Computed values

## amorphous multicomponent oxide with In, Ga and Zn cations in a mole ratio of 3:2:1, Zn atom (bonded to 4 O; 3.62 Å from the defect) at an O vacancy (charge +2; the missing O was bonded to 1 In, 1 Ga and 1 Zn; nearest metals Ga at 2.2 Å, In at 2.5 Å, Zn at 2.6 Å, In at 3.1 Å and Ga at 3.5 Å)
r²SCAN results
remark: not checked against measurements; a learned potential made the glass; without the cell's charged background, about 0.2 eV higher per unit of positive charge; with the core hole its sign may differ
initial-state Zn 1s binding-energy shift (relative to its element's mean in the defect-free film): 0.23 eV
initial-state Zn 1s binding-energy shift (relative to the same atom without the defect): -0.03 eV

## α-aluminum(III) oxide (R-3c, no. 167), substitutional Pb on the Al site (Pb_{Al}), total spin moment of 0 μB in the +1 charge state and 1 μB in the 0 charge state
HISS results
mass-weighted displacement ΔQ between the charge states (+1/0): 2.91 amu^½ Å
largest displacement of an atom between the charge states (+1/0): 0.17 Å

## adsorbed Sb3 cluster on the basal plane of monolayer 1T-HfS2, adsorption only, no surface reaction
rev-vdW-DF2 results
remark: the same calculation in r2SCAN+rVV10 missed its lab check
energy of the heaped or upright form less the flat-lying form: 1.20 eV

## initial complex of Hf(CH3)3I with Al(CH3)3 on the gas-phase ligand-exchange pathway to Hf(CH3)4 + Al(CH3)2I, total electron spin 0
PW6B95-D3(BJ)//ωB97X-D3(BJ) results
remark: not checked against measurements
enthalpy at 298 K relative to the separated reactants: -78.3 kJ/mol

## H2O* → OH* + H* step on ruthenium(10-15) carrying 2.4 preadsorbed N,N'-dimethylacetamidinate (Me-amd) ligands per nm², 1.69 nm² cell, Me-amd: N,N'-dimethylacetamidinate
rev-vdW-DF2 results
remark: this method missed its lab check on clean surfaces' barriers; any barrier to entering the layer is left out
energy of the transition state relative to the gas-phase reactant: 0.00 eV

## hexagonal lanthanum sesquioxide, substitutional Fe on the La site (Fe_{La}), charge +2, spin 7/2, about Cs symmetry, nucleus: O with 1 Fe at 1.91 Å and 3 La at 2.48 to 2.62 Å, 1.91 Å from the atom with the most spin, mean of 2 alike
r2SCAN on HSE06 geometries results
remark: in a test radical the isotropic part was over 25% off the all-electron value
isotropic ¹⁷O hyperfine coupling a: -8.73 MHz
axial ¹⁷O hyperfine coupling b (A∥ = a + 2b): -0.96 MHz

## low-k organosilicate glass (SiCOH) with a 1:1 CH3:Si ratio (Si22C22O33H66 supercell), reaction Si-O + H2S → Si-SH + H-O of one molecule with one Si-O bond, single typical site: bond length 1.63 Å, Si under attack with 3 O and 1 C neighbors, departing O with 2 Si neighbors and a bond angle of 133°
rev-vdW-DF2 on r2SCAN+rVV10 geometries results
remark: barely checked against measurements; the glass is a bond-switching model; probably about 0.2 eV too low, to judge by coupled cluster on molecules
transition-state energy (relative to the free gas and the empty glass): 1.69 eV
activation barrier (from the molecule's lowest state beside the bond): 1.68 eV

## TiRu (Pm-3m, no. 221), vacancy-assisted Li migration, substitutional on the Ru site, paired with V_Ru
r²SCAN results
remark: not checked against measurements
solute-vacancy binding energy (positive if they attract): 0.01 eV

## near-interface O vacancy in SiO2/4H-SiC(11-20), 5.0 Å into the amorphous SiO2 from interface 1, total charge 0, reaction: Si-Si + H2 → Si-H + H-Si
RPBE results
remark: one path at one site in one model; not checked against measurements
energy of the initial state relative to the neutral site alone and H2 in the gas: 0.41 eV
energy of the transition state relative to the neutral site alone and H2 in the gas: 2.50 eV
energy of the final state relative to the neutral site alone and H2 in the gas: -0.06 eV

## gaseous TeH(NCO), name: hydrido(isocyanato)tellurium
binary-encounter-Bethe (BEB) theory on G0W0 levels//ωB97X-D3(BJ) results
remark: not checked against measurements
electron-impact ionization rate coefficient (Maxwellian electrons, kT = 2 eV): 4.3e-16 m³/s
electron-impact ionization rate coefficient (Maxwellian electrons, kT = 3 eV): 2.8e-15 m³/s
electron-impact ionization rate coefficient (Maxwellian electrons, kT = 5 eV): 1.6e-14 m³/s
electron-impact ionization rate coefficient (Maxwellian electrons, kT = 10 eV): 7.5e-14 m³/s

## a single Sb adatom on Si(100)-(2×1), with one Cl on each dimer atom
GGA-PBEsol results
remark: the same calculation in r2SCAN+rVV10 missed its lab check on barriers; the adatom is metastable, as it's lower once it enters or rearranges the surface
hopping diffusion barrier in the easiest direction: 0.023 eV
hopping diffusion barrier in the second easiest direction: 0.035 eV

## BN (F-43m), Gd on B's site
r2SCAN with HSE06 band edges + a polaron self-interaction correction results
remark: not converged with the cell's size; the host's gap may be too narrow; 4f levels left out
transition level above valence band (+1/0): 0.70 eV
transition level below conduction band (+1/0): 5.08 eV